Task: estimate the harmonic transition-state theory on r2SCAN+rVV10//rev-vdW-DF2 result for the reaction CH2C(O)O* → CH2* + CO2* on Ru(0001) (remark: the same calculation in rev-vdW-DF2 missed its lab check on barriers).
Answer: lg(k_fwd/s⁻¹) at 200 °C 1.7, lg(k_fwd/s⁻¹) at 300 °C 3.8, lg(k_fwd/s⁻¹) at 400 °C 5.4 and log10 k_b (s⁻¹ per site, unit coverages) at 300 °C 4.3

Task: estimate the HSE06 on r2SCAN geometries result for an In atom (bonded to 5 O; 3.51 Å from the defect) at interstitial H (charge -1; as H on metal; nearest metals Zn at 1.7 Å, Zn at 1.8 Å, Ga at 3.3 Å, In at 3.5 Å and In at 3.6 Å) in low-density a-InGaZnO4 model with ρ = 5.24 g·cm⁻³ (remark: such values missed their lab check, which had only other elements; a learned potential made the glass; usually not the lowest form at this charge; includes a lasting rearrangement of the glass).
Answer: quadrupole coupling constant C_Q of ¹¹⁵In -208 MHz

Task: estimate the scalar-relativistic Hartree-Fock result for an isolated neutral Li–Re atom pair (most stable electronic state found, E = 0 for the dissociated atoms) (remark: not checked against measurements; lacks spin-orbit coupling, which matters here).
Answer: interaction potential at an internuclear distance of 0.7 Å 126.7 eV, interaction potential at an internuclear distance of 0.8 Å 78.77 eV, interaction potential at an internuclear distance of 0.9 Å 49.90 eV, interaction potential at an internuclear distance of 1 Å 32.26 eV, interaction potential at an internuclear distance of 1.1 Å 21.56 eV and interaction potential at an internuclear distance of 1.2 Å 15.12 eV

Q: What does rev-vdW-DF2 give for the on-top (AbA AbA) configuration of parallel double-layer WS2 (biaxial strain of +2%, stacking sequence read from the bottom up, capital letters denote anions) (remark: not checked against measurements; sensitive to the choice of valence shells)?
A: The energy difference ΔE with respect to the AbA BcB stacking order is 73.41 meV per unit cell and the interlayer spacing d (between the facing atomic planes) is 3.649 Å.